* rhodium aluminum sulfide RhAl3S6 (R-3), +1.6% uniaxial strain along [0001]: GGA-PBEsol strain energy 1.336 meV atom⁻¹, uniaxial tensile stress (negative in compression) 1.588 GPa
* IrPdCuAl intermetallic (F-43m): N12 compression modulus 202 GPa